Computed values

hafnium niobium hydride (HfNb2H4) in No. 88
functional: PBEsol
G-modulus: 59 GPa
Young's modulus: 158 GPa

lithium beryllium iodide (Li2BeI4) in No. 121
functional: r2SCAN+rVV10
G-modulus: 6 GPa
Young's modulus: 15 GPa

tungsten manganese boride (WMn3B4) in No. 6
functional: r²SCAN
G-modulus: 188 GPa
Young's modulus: 453 GPa

copper magnesium vanadium oxide (Cu3MgV4O14) in No. 1
functional: r2SCAN+U+rVV10
G-modulus: 30 GPa
Young's modulus: 79 GPa

calcium scandium oxide (CaSc2O) in No. 166, without spin polarization
functional: r²SCAN
G-modulus: 20.8 GPa
Young's modulus: 56 GPa

strontium gallium oxide (Sr2Ga2O5) in No. 46
functional: r²SCAN
G-modulus: 58 GPa
Young's modulus: 151 GPa

Ni3B in Pnma
functional: r²SCAN
G-modulus: 90 GPa
Young's modulus: 240 GPa

MgCdSe2 in P-4m2
functional: r2SCAN+rVV10
G-modulus: 16 GPa
Young's modulus: 43 GPa

kagome Fe3Sn2
functional: r²SCAN
G-modulus: 43 GPa
Young's modulus: 110 GPa

mercurous tungstate (Hg2WO4) in No. 15
functional: r2SCAN+U
G-modulus: 20 GPa
Young's modulus: 53 GPa

Mn4N3 in I4/mmm
functional: r²SCAN
G-modulus: 101 GPa
Young's modulus: 245 GPa

YBi3O6 in R-3
functional: r²SCAN
G-modulus: 33 GPa
Young's modulus: 82 GPa

D022 tantalum trialuminide
functional: r²SCAN
G-modulus: 115 GPa
Young's modulus: 272 GPa

InAl2P3 in Imm2
functional: r²SCAN
G-modulus: 45 GPa
Young's modulus: 115 GPa

iron cobalt germanide (Fe6CoGe) in No. 166
functional: r²SCAN
G-modulus: 85 GPa
Young's modulus: 220 GPa

barium tin sulfide (Ba4SnS5) in No. 166
functional: r2SCAN+rVV10
G-modulus: 26 GPa
Young's modulus: 66 GPa

hafnium diphosphide (HfP2) in No. 62
functional: r²SCAN
G-modulus: 94 GPa
Young's modulus: 229 GPa

B1 Ba3 O3 Sb1 in No. 194
functional: r²SCAN
G-modulus: 28 GPa
Young's modulus: 71 GPa

ZrTiN in Pmmn
functional: r²SCAN
G-modulus: 93 GPa
Young's modulus: 235 GPa

gadolinium tungsten oxide (Gd2W4O15) in No. 14
functional: r2SCAN+U
G-modulus: 28 GPa
Young's modulus: 71 GPa

γ-copper molybdate in No. 2
functional: r2SCAN+U
G-modulus: 40 GPa
Young's modulus: 104 GPa

lithium nickel oxide (LiNiO2) in No. 12
functional: r²SCAN
G-modulus: 83 GPa
Young's modulus: 207 GPa

titanium tungsten molybdenum boride (Ti3W2MoB4) in No. 38
functional: r²SCAN
G-modulus: 204 GPa
Young's modulus: 487 GPa

Sr2Nb2O7 in Cmcm
functional: r²SCAN
G-modulus: 69 GPa
Young's modulus: 175 GPa